First-principles data

| formula | case | method | remark | result |
|---|---|---|---|---|
| substitutional N at the O site in amorphous InGaZnO₄ quenched at 3 K/ps | relative to half a molecule each of N₂ and O₂, electron chemical potential at the CBM, O site originally bonded to In at 2.06, 2.09 and 2.10 Å | DD-PBE0 | a learned potential made the glass; not checked against measurements, and a related check on crystals missed; a single hole may be bound too weakly; one site in one model | ΔEf (charge 0) 4.66 eV |
| Ru(Me-amd)(CO) adsorbed on Ru(10-11) | Me-amd: N,N'-dimethylacetamidinate | r²SCAN+rVV10//rev-vdW-DF2 | the same calculation in rev-vdW-DF2 missed its lab check; close to its periodic image, so may depend on the cell's size | formation energy (reference states: Ru(s), CH₄(g), NH₃(g), H₂O(g), H₂(g)) 4.11 eV |
| Mo(CH₂CHCHCH₂)/Mo(110) | - | RPBE//rev-vdW-DF2 | the same calculation in rev-vdW-DF2 missed its lab check | energy of formation from Mo(s), CH₄(g) and H₂(g) 4.57 eV |